Calculated properties

When the Ar_i defect in boron carbide (B4C) (Cm, No. 8) is calculated with HSE06 (remark: the carriers may be the host's own; a lower state may be missing; the guest may have taken a host atom's site; the host's gap may be too narrow; this method missed its lab check), the (+2/0) charge transition level above the VBM is 1.49 eV, the (+2/0) charge transition level below the CBM is 2.32 eV, the (0/−2) charge transition level above the VBM is 2.97 eV and the (0/−2) charge transition level below the CBM is 0.84 eV.
When the Pt_i defect in HZO (HfZrO4) (P21, No. 4) (ordered phase of the alloy) is calculated with r2SCAN with HSE06 band edges (remark: a lower state may be missing; spin-orbit coupling matters here, and is left out; less sure for a partly filled d or f shell; a charge may not be stable; the host's gap may be too narrow; the guest may have taken a host atom's site), the (−2/−3) charge transition level above the VBM is 4.99 eV, the (−2/−3) charge transition level below the CBM is 0.71 eV, the (−3/−4) charge transition level above the VBM is 5.01 eV and the (−3/−4) charge transition level below the CBM is 0.69 eV.
When Re on Ca's site in CaF2 (Fm-3m) is calculated with HSE06 (remark: spin-orbit coupling matters here, and is left out; less sure for a partly filled d or f shell; a charge may not be stable; the host's gap may be too narrow), the (0/−1) charge transition level above the VBM is 7.41 eV, the (0/−1) charge transition level below the CBM is 2.03 eV, the (−1/−2) charge transition level above the VBM is 7.64 eV, the (−1/−2) charge transition level below the CBM is 1.80 eV, the (−3/−4) charge transition level above the VBM is 9.42 eV and the (−3/−4) charge transition level below the CBM is 0.02 eV.
We ran HISS on the Si_Y defect in cubic yttrium oxide (Y site with 6 O ligands, mean bond length 2.28 Å, net spin moment 0 μB when the charge is -1 and 1 μB when it is -2, metastable geometry at charge -2) (remark: it has rearranged away from the named sites; the host itself traps this carrier about as well; this method missed its lab check) and found that its (−1/−2) charge transition level above the VBM is 6.32 eV and its (−1/−2) charge transition level below the CBM is 0.10 eV.
When the Ti_Al–Zr_Al pair in wurtzite aluminum nitride (P63mc, No. 186) (ground-state configuration in each charge state) is calculated with HSE06 (remark: the spin is unsure; not checked against measurements), the (0/−1) charge transition level above the VBM is 4.70 eV, the pressure coefficient of the (0/-1) transition level relative to the valence band maximum is 8 meV/GPa and the pressure coefficient of the (0/-1) transition level relative to the conduction band, as depth below the CBM is 36 meV/GPa.
We ran DD-r2SCAN on the P_Ge–Va_Ge pair in diamond-cubic germanium (ground-state configuration in each charge state) (remark: the spin is unsure) and found that its (−1/−2) charge transition level above the VBM is 0.41 eV, its pressure coefficient of the (-1/-2) transition level relative to the valence band maximum is -2 meV/GPa and its pressure coefficient of the (-1/-2) transition level relative to the conduction band, as depth below the CBM is 50 meV/GPa.
We ran r2SCAN with HSE06 band edges + a hydrogenic model with r2SCAN's band mass on interstitial Na in zinc-blende ZnS (F-43m) (remark: a lower state may be missing; the host's gap may be too narrow) and found that its (+1/0) charge transition level above the VBM is 3.34 eV and its (+1/0) charge transition level below the CBM is 0.04 eV.
We ran r²SCAN on interstitially incorporated Rh in amorphous HfAl2O5 (mean of per-cell minimum-energy sites) (remark: not checked against measurements; a learned potential made the glass) and found that its (+3/+2) charge transition level above the VBM is 1.17 eV, its (+2/+1) charge transition level above the VBM is 1.62 eV, its (+1/0) charge transition level above the VBM is 2.83 eV and its (0/−1) charge transition level above the VBM is 3.13 eV.
When the Si_C–F_i pair in 4H-silicon carbide (quasi-cubic C site, spin moment 0 μB in charge state +3 and 1 μB in charge state +2) is calculated with HSE06 (remark: one charge is never the lowest (negative U)), the (+3/+2) charge transition level above the VBM is 1.03 eV and the (+3/+2) charge transition level below the CBM is 2.11 eV.
We ran HISS on the Ga_Zn–O_i pair in IGZO (InGaZnO4) (P2/m, No. 10) (cation-ordered structure, total magnetic moment 1 μB for q = 0 and 0 μB for q = -1) (remark: one charge is never the lowest (negative U); this method missed its lab check) and found that its (0/−1) charge transition level above the VBM is 2.17 eV and its (0/−1) charge transition level below the CBM is 1.88 eV.
We ran PBEsol on r2SCAN geometries on interstitially incorporated Ru in amorphous Ge2As3Se5 (mean of per-cell minimum-energy sites) (remark: not checked against measurements; a learned potential made the glass; the guest binds to a flaw of the glass in some cells; inside a band) and found that its (+2/+1) charge transition level above the VBM is -0.01 eV.
When the Ti_Bi defect in BiSbTe3 (P2/m, No. 10) (ordered phase of the alloy) is calculated with DD-RSH-CAM (remark: an unsure finite-size correction; spin-orbit coupling matters here, and is left out; less sure for a partly filled d or f shell; a charge may not be stable; this method missed its lab check), the (0/−1) charge transition level above the VBM is 0.44 eV and the (0/−1) charge transition level below the CBM is 0.03 eV.
When an extra Bi atom in porous organosilicate glass (SiCOH) with two methyl groups to three Si (mean of per-cell minimum-energy sites) is calculated with r²SCAN (remark: not checked against measurements; the glass is a bond-switching model), the (+2/+1) charge transition level above the VBM is 0.79 eV, the (+1/0) charge transition level above the VBM is 2.36 eV and the (0/−1) charge transition level above the VBM is 5.04 eV.
When the F_O–Va_O pair in α-alumina (spin-polarized, total moment 0 μB at charge state +3 and 1 μB at charge state +2, not the lowest-energy structure but a metastable one at charge state +2) is calculated with DD-r2SCAN (remark: the pair isn't bound at some charges), the (+3/+2) charge transition level above the VBM is 4.79 eV and the (+3/+2) charge transition level below the CBM is 5.36 eV.
We ran rev-vdW-DF2 on S-site Sb in free-standing 1T-PtS2 single layer (remark: such values missed their lab check) and found that its (+1/0) charge transition level above the VBM is 0.03 eV, its (+1/0) charge transition level below the CBM is 1.73 eV, its CTL (+1/0) w.r.t. vacuum is -6.53 eV, its (0/−1) charge transition level above the VBM is 0.94 eV, its (0/−1) charge transition level below the CBM is 0.82 eV and its CTL (0/-1) w.r.t. vacuum is -5.62 eV.
When the Nb_Al defect in YAG garnet (lattice site of multiplicity 16 and Wyckoff letter a, bonded to 6 O, bond lengths averaging 1.92 Å) is calculated with G₀W₀@r2SCAN + r2SCAN relaxation energies (remark: less sure for a partly filled d or f shell; the host's gap may be too narrow; not converged with the cell's size; not checked against measurements), the (+2/+1) charge transition level above the VBM is 4.21 eV.
We ran HSE06 on the Pb_Cd defect in wurtzite cadmium selenide (remark: spin-orbit coupling matters here, and is left out; a charge may not be stable) and found that its (+2/+1) charge transition level above the VBM is 0.26 eV and its (+2/+1) charge transition level below the CBM is 1.33 eV.
We ran r2SCAN+rVV10 on Si-for-Sn substitution in a freestanding monolayer of SnO (remark: an unsure charge correction; such values missed their lab check) and found that its (+2/+1) charge transition level above the VBM is 1.17 eV, its (+2/+1) charge transition level below the CBM is 2.24 eV and its CTL (+2/+1) w.r.t. vacuum is -4.68 eV.
When the Pb_Ga defect in gallium aluminum antimonide (GaAlSb2) (P-4m2, No. 115) (ordered phase of the alloy) is calculated with r2SCAN+rVV10 with HSE06 band edges (remark: not converged with the cell's size; spin-orbit coupling matters here, and is left out; this method missed its lab check), the (+1/0) charge transition level above the VBM is 0.87 eV and the (+1/0) charge transition level below the CBM is 0.22 eV.
When the As_N–Va_N pair in hexagonal gallium nitride (net magnetization 1 μB (q = +2), 0 μB (q = +1)) is calculated with r²SCAN (remark: one charge is never the lowest (negative U); one charge would lose its carrier to a band; this method missed its lab check), the (+2/+1) charge transition level above the VBM is -0.06 eV and the (+2/+1) charge transition level below the CBM is 2.43 eV.
When interstitially incorporated Ca in H-containing amorphous SiOCN (11% H) (mean of per-cell minimum-energy sites) is calculated with PBEsol on r2SCAN geometries (remark: not checked against measurements; the glass is a bond-switching model; a charge between them is left out, as it didn't stay on the guest), the (+2/0) charge transition level above the VBM is 2.01 eV.
When Ca on Zr's site next to Nb on Zr's site in monoclinic ZrO2 (P21/c) (in its lowest form at each charge) is calculated with DD-r2SCAN (remark: the pair may not be bound; not checked against measurements), the (−2/−3) charge transition level above the VBM is 5.26 eV, the pressure coefficient of the (-2/-3) transition level relative to the valence band maximum is 37 meV/GPa and the pressure coefficient of the (-2/-3) transition level relative to the conduction band, as depth below the CBM is -35 meV/GPa.
When the Ba_Zn defect in magnesium zinc oxide (MgZnO2) (Pmc21, No. 26) (ordered phase of the alloy) is calculated with r2SCAN with HSE06 band edges + a polaron self-interaction correction (remark: the host's gap may be too narrow), the (+1/0) charge transition level above the VBM is 0.63 eV and the (+1/0) charge transition level below the CBM is 3.23 eV.
We ran HSE06 on the As_O defect in hexagonal germanium dioxide (remark: not converged with the cell's size; an unsure finite-size correction; the host's gap may be too narrow; not checked against measurements) and found that its (+5/+3) charge transition level above the VBM is 1.78 eV and its (+5/+3) charge transition level below the CBM is 3.80 eV.
We ran r2SCAN+rVV10 with HSE06 band edges on the Ni_As defect in monoclinic arsenic triselenide (P21/c, No. 14) (4e site, 3-fold Se coordination, ⟨d⟩ = 2.42 Å) (remark: less sure for a partly filled d or f shell; this method missed its lab check) and found that its (+1/0) charge transition level above the VBM is 0.23 eV, its (+1/0) charge transition level below the CBM is 1.77 eV, its (0/−1) charge transition level above the VBM is 0.73 eV and its (0/−1) charge transition level below the CBM is 1.27 eV.
We ran DD-RSH-CAM on the Gd_Al defect in scandium aluminum nitride (ScAl7N8) (Cm, No. 8) (ordered alloy, Wyckoff position 2a, coordinated by 4 N at an average distance of 1.91 Å) (remark: a charge may not be stable; 4f levels left out) and found that its (0/−1) charge transition level above the VBM is 5.91 eV and its (0/−1) charge transition level below the CBM is 0.09 eV.
We ran PBEsol on r2SCAN geometries on interstitially incorporated Mo in amorphous Ge2As3Se5 (mean of per-cell minimum-energy sites) (remark: not checked against measurements; a learned potential made the glass; the guest binds to a flaw of the glass in some cells; this method may prefer other sites; inside a band) and found that its (+3/0) charge transition level above the VBM is -0.06 eV.
We ran r²SCAN on the N_O–Va_O pair in bixbyite indium oxide (spin-polarized, total moment 1 μB at charge state +2 and 0 μB at charge state +1, not the lowest-energy structure but a metastable one at charge state +1) (remark: one charge is never the lowest (negative U); this method missed its lab check) and found that its (+2/+1) charge transition level above the VBM is 0.53 eV and its (+2/+1) charge transition level below the CBM is 1.13 eV.
When the Rh_Mg defect in magnesium cadmium telluride (Mg3CdTe4) (P-43m, No. 215) (ordered phase of the alloy) is calculated with r2SCAN+rVV10 with HSE06 band edges (remark: spin-orbit coupling matters here, and is left out; less sure for a partly filled d or f shell; the host's gap may be too narrow), the (+1/0) charge transition level above the VBM is 0.62 eV, the (+1/0) charge transition level below the CBM is 2.14 eV, the (0/−1) charge transition level above the VBM is 1.90 eV and the (0/−1) charge transition level below the CBM is 0.85 eV.
We ran DD-RSH-CAM on the Sr_Al defect in magnesium aluminate spinel (remark: a lower state may be missing; the host's gap may be too wide; this method missed its lab check) and found that its (+1/0) charge transition level above the VBM is 2.17 eV, its (+1/0) charge transition level below the CBM is 7.07 eV, its (0/−1) charge transition level above the VBM is 2.55 eV and its (0/−1) charge transition level below the CBM is 6.69 eV.
We ran r2SCAN with HSE06 band edges on the Bi_Ti defect in tetragonal lead titanate (remark: spin-orbit coupling matters here, and is left out; the host's gap is unsure; this method missed its lab check) and found that its (+1/−1) charge transition level above the VBM is 0.84 eV and its (+1/−1) charge transition level below the CBM is 2.21 eV.
When the Mo_Sb defect in orthorhombic antimony trisulfide (Wyckoff 4c, CN = 5 (S), d_avg = 2.70 Å) is calculated with HSE06 (remark: less sure for a partly filled d or f shell; the carriers may be the host's own), the (0/−2) charge transition level above the VBM is 1.53 eV and the (0/−2) charge transition level below the CBM is 0.31 eV.